Simulation summary

PET-MAD-S 1.6 (machine-learned potential) run on ScPdGaAl4 (space group P4/mmm, No. 123) finished: volume per atom = 17.0 Å3/atom
PBEsol run on In2SeBr4 (space group I4/mmm, No. 139) finished: volume per atom = 32.7 Å3/atom